r2SCAN+rVV10 shifted to the HSE06 gap predicts that rhombohedral Rb₂Ag₂MgCl₆ (space group R3̄m) has a n(E ⊥ c) at 589 nm of 1.77 and a refractive index n in the crystallographic c direction at λ = 589 nm of 1.71.

HSE06 predicts that cubic NdCu₃Ru₄O₁₂ (space group Im3̄) (remark: 4f levels left out) has a theoretical energy gap of 0.00 eV.